First-principles data

At the MEAM (force field) level, the (110) W surface (6.7 Å slab) shows a surface energy per unit area of 3.39 J m-2. As measured, W (Im-3m) has a mean surface energy of 2.8 J/m² (solid-vapor surface).